DFT results

Formula & System & Method & Remark & Result \\
\hline
wurtzite GaN with La on 25% of the cation sites & stress-free, one quasi-random Ga36La12N48 cell, lowest unconstrained path found for polarization reversal in 48 formula units & DFT (LDA) & not checked against measurements & barrier height for polarization switching 56.5 meV per formula unit \\
amorphous Al2O3 with 7.2 F per nm² & surface Al atom (bonded to 4 O and F, and to O of the adsorbate; 1.7 Å below the adsorbate-free surface's top heavy atom) beside intact adsorbed acetic acid, coverage 0.90 per nm² & PBEsol ΔSCF on r2SCAN+rVV10 geometries & its lab check passed, but had no case like this; one small patch, and a learned potential made the glass; the surface is metastable, as it has a lower form; its calibration, in a metal, may not carry over & Al 2p3/2 binding energy (referenced to the vacuum level of the adsorbate-free surface, calibrated to one measured line) 81.56 eV \\
Cl–Si(100)(2×1) with one Si–Cl bond per dimer atom & C atom (in C11H13Hf; bonded to 3 H and Hf) of reacted HfCp2Me2 (split into C11H13ClHf (with Cl from the slab, with no bond to the surface) and CH3 (on Si)), coverage 0.85 per nm² & r2SCAN ΔSCF on r2SCAN+rVV10 geometries & not checked against measurements; other products may be lower & core-level C 1s binding-energy shift (relative to C bonded to 3 H and Hf in gaseous HfCp2Me2) -0.34 eV; initial-state part of the C 1s shift (relative to C bonded to 3 H and Hf in gaseous HfCp2Me2) 0.53 eV; final-state (screening) part of the C 1s shift (relative to C bonded to 3 H and Hf in gaseous HfCp2Me2) -0.87 eV \\
displacement of 2 H2O from aqueous [Ga(H2O)6]³⁺ by one C2H3O3⁻ anion to form [Ga(C2H3O3)(H2O)4]²⁺ & ligand, in any protonation state: glycolate & ωB97M-V/SMD//B3LYP-D4 with 12 explicit outer waters plus a DLPNO-CCSD(T) correction found without them & the same calculation in ωB97M-V/SMD missed its lab check; the method's mean absolute error on like measurements is 2.3 log units & decadic logarithm of the complexation constant at 25 °C 9.9 \\
monoclinic HfO2 & substitutional nitrogen on the oxygen site (N_{O}), charge 0, spin 1/2, on the O site with 3 Hf at a mean 2.08 Å, about C1 symmetry, nucleus: N with 3 Hf at 2.10 to 2.18 Å, part of the defect and with the most spin & DFT-HSE06 & this charge is never the stable one & ¹⁴N principal hyperfine coupling constant (smallest in magnitude) -19.6 MHz; intermediate-magnitude principal value of the ¹⁴N hyperfine tensor -20.3 MHz; ¹⁴N hyperfine A-tensor eigenvalue with the largest absolute value 88.6 MHz; core-polarization correction to the ¹⁴N Fermi-contact hyperfine coupling -36.3 MHz \\
neutral Sn atom interacting with a neutral La atom in vacuum & lowest electronic state found & scalar-relativistic r2SCAN & - & highest occupied one-electron energy level at an internuclear separation of 0.35 Å -3.39 eV; highest occupied one-electron energy level at an internuclear separation of 0.4 Å -2.73 eV; highest occupied one-electron energy level at an internuclear separation of 0.45 Å -3.07 eV; highest occupied one-electron energy level at an internuclear separation of 0.5 Å -5.18 eV; highest occupied one-electron energy level at an internuclear separation of 0.6 Å -4.95 eV; highest occupied one-electron energy level at an internuclear separation of 0.7 Å -4.42 eV \\
Bi-doped monoclinic HfO2 (P21/c) with Bi on 12.5% of cation sites and charge-compensating vacancies on 3.12% of O sites & stress-free, one quasi-random Hf28Bi4O62 cell & DFT (LDA) & not checked against measurements & energy above the polar orthorhombic phase (Pca2_1) -13.3 meV per formula unit \\
bare W(110) & reaction HfCp(NMe2)3 → Hf(C5H5)(NMe2)2* + NMe2* (HfCp(NMe2)3 = (cyclopentadienyl)tris(dimethylamido)hafnium) at a full inhibitor layer of hexanethiol (bound by HexSH → C6H13S* + ½ H2; 6.1 per nm²), 1.48 nm² cell, gas at 10 Pa & transition-state theory on optB88-vdW//r2SCAN+rVV10 & not checked against measurements; a structure isn't fully relaxed; a surface atom is drawn up, over an unknown barrier; from a constrained structure, not a true saddle; with estimated vibrations & E_a(from adsorbed state, 250 °C) in the Arrhenius rate law 10.14 eV; decadic logarithm of the rate coefficient in s⁻¹ for reaction out of the adsorbed state at 250 °C -89.5; log10 of the reaction probability per impingement at T = 250 °C -104.2 \\
O at the Σ7 (111) twist grain boundary in fcc Cu & interstitial, 0.86 solute atoms per nm² & DFT-r2SCAN & the solute changed the boundary's structure & minimum O-Cu distance 2.00 angstrom; Bader partial charge on the O solute -1.14 e; expansion normal to the boundary relative to the clean boundary 0.04 angstrom \\
F-terminated m-ZrO2(-111) (18.0 F nm⁻²) & ligand transfer F* + Ga(NMe2)3 → NMe2* + GaF(NMe2)2, which hands NMe2 to a top Zr atom (originally bonded to 5 F and 3 O), 1.33 nm² cell & r2SCAN+rVV10 & this method missed its lab check on barriers; a higher saddle may lie on the way; a lower path may exist; the starting site has a lower form; the surface is metastable, as it has a lower form & activation energy from the adsorbed state 0.64 eV; relative energy of the transition state, with the separated reactants as zero -0.51 eV; reverse activation energy from the adsorbed products 0.72 eV; overall barrier including desorption (largest rise from any state to a later one) 1.63 eV \\
the aqueous cleavage of the Ge-O bond of Ge(OH)2F-OSiH3 (a cluster model of SiGe's oxide) by H3PO4 & 3 further explicit waters, etchant at 1 mol/L, associative path & PBE0-D3(BJ)/SMD//B3LYP-D4 & this method missed its lab check; the change with temperature is unreliable & log10 of the per-bond transition state theory rate in s⁻¹ at 80 °C in 1 M etchant 4.9; log10 of the per-bond transition state theory rate in s⁻¹ at 160 °C in 1 M etchant 4.3 \\
zinc-blende SiC & substitutional tantalum on the carbon site (Ta_{C}), charge +1, Ta relaxed off the site, no free-carrier scattering, 1e20 defects/cm³ & PBEsol (partly with r2SCAN force constants) + T-matrix and Boltzmann transport & the same calculation in r2SCAN missed its lab check on dopants that give free carriers; may not be converged in the phonon mesh; from a small supercell, whose images affect the defect strongly & LTC at room temperature with the defect modelled solely by its mass difference ΔM 157 W/(m·K) \\